DFT results

Ta3Nb2VN6 (space group Pm), -3% biaxial strain in the (100) plane, other dimensions held; PBE; average distance from each atom to its closest neighbor 2.129 angstrom; shortest Nb nearest-neighbour distance 2.134 angstrom; first-shell Nb bond distance (max.) 2.286 angstrom